We ran r2SCAN+SOC on the (010) surface plane of Sr2Pt2In in C2/c, No. 15 (5.9 Å slab) and found that its density of states within about 0.2 eV of the Fermi level is 0.501 states/eV per atom.
When the (11-20) surface plane of SrPtAs in P-6m2, No. 187 (6.4 Å slab) is calculated with r2SCAN+SOC, the density of states within about 0.2 eV of the Fermi level is 0.913 states/eV per atom.
We ran r2SCAN on Cl_O in lanthanum titanium trioxide in R-3c, No. 167 (1 in every 18 substituted) and found that its density of states within about 0.4 eV of the Fermi level is 0.536 states/eV per atom.
We ran PBEsol on HfZr2Pt3Al3 in Amm2, No. 38 (remark: doubtful: the cells may differ in a second way, such as a distortion that only some of them made, so their differences needn't come from the stated change) and found that its reflectance at 589 nm is 54.71 %, its refractive index at 589 nm is 3.499, its extinction coefficient at 589 nm is 3.265, its refractive index at 193 nm is 1.603 and its extinction coefficient at 193 nm is 2.222.
When the (11-20) surface plane of TiNb3C3 in R3m, No. 160 (7.7 Å slab) is calculated with HSE06 (remark: doubtful: the k-mesh, or the interpolation on it, may be too coarse), the density of states within about 0.2 eV of the Fermi level is 0.419 states/eV per atom.
When Sr2MgSb2 in Cmc21, No. 36 is calculated with SevenNet-0 (machine-learned potential), the shear modulus (Hill average) is 12.25 GPa, the Young's modulus (Hill average) is 32.39 GPa, the Poisson's ratio (Hill average) is 0.323, the longitudinal speed of sound in a polycrystal is 3.318 km/s, the transverse speed of sound in a polycrystal is 1.698 km/s and the elastic Debye temperature is 173.7 K.
When C_Si in Ge5Si in P31m, No. 157 (1 in every 6 substituted) is calculated with PET-MAD-S 1.6 (machine-learned potential), the substitution energy is 1.97 eV.
We ran r2SCAN on Co_Sc^0 in Sc2Co6B in Fm-3m, No. 225 (supercell size: 36 atoms) and found that its density of states within about 0.4 eV of the Fermi level is 0.724 states/eV per atom, its spin polarisation near the Fermi level is -73.17 %, its net spin moment of the cell is 23 μB and its largest spin moment on one atom is 2.101 μB.
We ran HSE12s on the (10-10) surface plane of ZrPtSi in P63mc, No. 186 (7.3 Å slab) and found that its work function is 4.91 eV.
When the (110) surface of PdAu2Sn2Sb2 in C2/m (3.9 Å film) is calculated with PBEsol+DMFT, the largest lasting moment of a d shell in the paramagnet is 0.007 μB, the largest instantaneous moment of a d shell is 0.647 μB and the mass enhancement of the quasiparticles is 1.003.
When the (100) surface plane of SrCuPtGe2 in I-4m2, No. 119 (12.9 Å slab) is calculated with r2SCAN, the mean distance to the nearest neighbour is 2.594 Å, the distance between the film's outermost nuclei is 11.35 Å and the shortest distance between two atoms is 2.442 Å.
When the (100) surface of Y5CS5 in C2/m (11.5 Å film) is calculated with r2SCAN, the work function is 3.24 eV.
When the (010) surface plane of MoPt2SiGe2 in Pmc21, No. 26 (9.3 Å slab) is calculated with r2SCAN, the work function is 4.33 eV.
We ran LDA on a thin (110)-oriented layer of Pd2AgGa (~8 Å thick) and found that its density of states within about 0.2 eV of the Fermi level is 0.340 states/eV per atom.
When the (11-20) surface of SrCu2Sn in R-3m (4.4 Å film) is calculated with PBEsol, the surface energy is 0.89 J/m².
When Hg_Al in SrTiPt2Al in I-4m2, No. 119 (1 in every 5 substituted) is calculated with HSE06, the density of states within about 0.4 eV of the Fermi level is 0.672 states/eV per atom.
When CaCo4P2 in P42/mnm is calculated with r2SCAN+SOC, the density of states within about 0.4 eV of the Fermi level is 0.840 states/eV per atom.
When Te_Sn in rutile tin dioxide in P42/mnm, No. 136 (1 in every 8 substituted) is calculated with MACE-MPA-0 (machine-learned potential), the substitution energy is 2.63 eV.
When Ir_V^0 in VMnIr2 in P4/mmm, No. 123 (supercell size: 32 atoms) is calculated with r2SCAN (remark: doubtful), the density of states within about 0.4 eV of the Fermi level is 0.845 states/eV per atom, the spin polarisation near the Fermi level is -18.84 %, the net spin moment of the cell is 13.45 μB and the largest spin moment on one atom is 3.222 μB.
We ran HISS on Nb4AlC2As in P-6m2, No. 187 and found that its density of states within about 0.4 eV of the Fermi level is 0.292 states/eV per atom.
We ran PBEsol on a thin (110)-oriented layer of ordered AlP0.5As0.5 (roughly 8 Å in thickness, outermost As sites occupied by Sb) and found that its mean distance to the nearest neighbour is 2.376 Å, its height between the outermost atoms is 6.979 Å and its distance from a replaced site to the nearest atom of the rest of the film is 2.601 Å.
We ran r2SCAN on V_Hf^0 in Mg2HfSnO6 in R3, No. 146 (supercell size: 40 atoms) and found that its net spin moment of the cell is 4 μB and its largest spin moment on one atom is 0.734 μB.
We ran rMS-RPBEl on O_N in Cr3PdN in Pm-3m, No. 221 (12.5% O doping) (remark: not the ground state; doubtful) and found that its density of states within about 0.4 eV of the Fermi level is 1.192 states/eV per atom.
We ran r2SCAN on Hf3ZrSe6 in R-3 and found that its formation energy is -1.48 eV per atom.